formula & space group & theory & remark & result \\
\hline
C15 V$_{2}$Ta & - & PBE+D3 & - & m$_{spin}$(Ta) 0.00 μ_B; m$_{spin}$(V) 0.00 μ_B \\
C14 Fe$_{2}$Ta & - & LAK & - & m$_{spin}$(Ta) 0.35 μ_B; m$_{spin}$(Fe) 2.85 μ_B \\
TaCl3 & C2/m & BLYP & it relaxed far from the starting structure & m$_{spin}$(Ta) 0.00 μ_B \\
TaMn2 & P63/mmc & rev-vdW-DF2 & - & m$_{spin}$(Ta) 0.01 μ_B; m$_{spin}$(Mn) 0.80 μ_B \\